Computed values

crystal & system & functional & remark & core-level O 1s binding energy (from the vacuum level of the adsorbate-free surface, calibrated to one measured line) [eV] & core-level O 1s binding-energy shift (relative to the substrate's own line) [eV] & initial-state part of the O 1s shift (relative to the substrate's own line) [eV] & final-state (screening) part of the O 1s shift (relative to the substrate's own line) [eV] \\
\hline
pristine (001) facet of m-HfO2 & surface O atom (bonded to 4 Hf; 2.8 Å below the adsorbate-free surface's top heavy atom) beside intact adsorbed CHF3, coverage = 0.95/nm2 & r²SCAN ΔSCF on r²SCAN+rVV10 geometries & its lab check passed, but had no case like this; the surface is metastable, as it has a lower form; a bond of the surface opens & 536.06 & 0.02 & -0.02 & 0.04 \\